First-principles data

surface reaction CoCl2(ads) + H(ads) → CoCl(ads) + HCl(ads) on Al/Co-terminated CoAl(110) by RPBE//rev-vdW-DF2 (remark: this method puts whole depositions too far uphill; the program warned about an electronic state) -> reaction energy relative to isolated adsorbed species, without coadsorbate interactions 0.82 eV
MoO2Cl2 adsorbed on bare Ni(111), coverage 1.20 per nm², reacted: split into MoO2Cl (on Ni) and Cl (on Ni), 1 Mo-Cl bond opened by rev-vdW-DF2 (remark: the same calculation in r2SCAN+rVV10 missed its lab check; other products may be lower) -> adsorption energy of the reacted state relative to the gas-phase molecule (negative if exothermic) -2.51 eV
c-silicon, N on a lattice site neighboring Se on a lattice site (NSi–SeSi), charge +1, atom: N with 3 Si at 1.83 to 1.84 Å, part of the defect by PBEsol ΔSCF on r2SCAN geometries (remark: such values missed their lab check; one k-point can split like atoms by about 0.3 eV) -> ΔEB(N 1s) relative to N_Si (q = -1) 0.73 eV
interfacial Cl in the Cu(111)/SiO2(0001) coincidence interface (crystalline SiO2, α-quartz structure, O-terminated), one solute atom per 0.66 nm², matched at 4:1 surface cells, rotated by 0°, SiO2 strained by 2.8% and 2.8% by DFT-r2SCAN (remark: not checked against measurements; an idealized interface, with no sites tried inside the SiO2) -> segregation energy at the preferred site with respect to the substitutional position in bulk Cu (negative = exothermic) -2.21 eV
rutile (titania), Cu replacing Ti (CuTi), charge 0, spin 3/2, about C1 symmetry, nucleus: Cu with 6 O at 1.96 to 1.99 Å, part of the defect and with the most spin by PBEsol on HSE06 geometries (remark: not checked against measurements; a lower, rearranged state exists) -> CQ(⁶³Cu) -16.9 MHz
SiHF3* → SiF3* + H* on Rh(211) by RPBE//rev-vdW-DF2 (remark: the path may rise further; it probably has a faster way to split; only an estimate, as no saddle converged; the top lies below the separated reactants or products) -> apparent activation energy relative to the gas-phase reactant 0.10 eV
amorphous In-Ga-Zn-O (In:Ga:Zn = 4:1:1), O atom (neighbours Ga at 1.84 Å (which has 4 O), Zn at 1.87 Å (4 O), In at 2.15 Å (5 O)), defect-free, quenched sample 4, 1 eV broadening, energy scale calibrated to ZnO's measured peak by r2SCAN with a full core hole (remark: not checked against measurements; a learned potential made the glass) -> maximum cross-section σ_max of the 1st of 3 O K-edge absorption peaks 1.07 Mb, maximum cross-section σ_max of O K-edge absorption peak 2 of 3 0.88 Mb, maximum cross-section of the 3rd of 3 peaks in the O K-edge absorption spectrum 0.47 Mb
cubic tungsten (W) (No. 229), free-standing 0.47 nm diameter [111] nanowire, 3 atoms per repeat, 300 K, current along the wire by PBEsol on rescaled r2SCAN geometries (remark: not checked against measurements; functionals differ widely on its moments) -> ballistic quantum conductance at ΔEF = -0.2 eV 4.08 G₀, ballistic quantum conductance at ΔEF = -0.1 eV 6.53 G₀, ballistic quantum conductance at ΔEF = +0.1 eV 7.00 G₀, ballistic quantum conductance at ΔEF = +0.2 eV 6.98 G₀
HfSiO4 in non-crystalline form, one He atom, at one cell's bottleneck, in a ring of 3 Hf, 2 Si and 5 O atoms, centred 2.01 Å from the nearest atom of the undisturbed glass, closest contact He to O 2.28 Å by PBE0-D3(BJ) on r2SCAN+rVV10 geometries (remark: not checked against measurements; a learned potential made the glass) -> permeation barrier (highest point on the lowest-barrier path through the glass, relative to the free gas) 0.50 eV, energy barrier for diffusion along the easiest path through the glass (highest point minus lowest-energy site) 0.53 eV
CoSi(100) slab with one Mo atom substituted at the Si site 3.0 Å below its Co/Si-terminated surface by r2SCAN+rVV10 on rescaled rev-vdW-DF2 geometries (remark: the same calculation in rev-vdW-DF2 missed its lab check on pure metals; the slab may have a lower magnetic state) -> segregation energy relative to the equivalent site 4.4 Å below the surface (negative if this site is favored) -0.06 eV
Sc-substituted wurtzite GaN (33.3% cation-site substitution), stress-free, one quasi-random Ga32Sc16N48 cell, uniform polarization reversal through the layered hexagonal structure by DFT-r2SCAN (remark: the same calculation in r2SCAN+rVV10 missed its lab check; real films switch at far lower fields) -> Ec (intrinsic, max. path slope, forward) 20.3 MV/cm, homogeneous-switching coercive field from the path's steepest slope, backward 20.3 MV/cm
monoclinic HfO2 (-111) surface after fluorination (18.3 × 10¹⁴ F atoms/cm²), C atom (bonded to O and Mo; one of 6 alike) of intact adsorbed Mo(CO)6, coverage 0.76 per nm² by HSE06 ΔSCF on r2SCAN+rVV10 geometries (remark: not checked against measurements; the surface is metastable, as it has a lower form; a bond of the surface opens) -> core-level C 1s binding-energy shift (relative to C bonded to O and Mo in gaseous hexacarbonylmolybdenum) -0.09 eV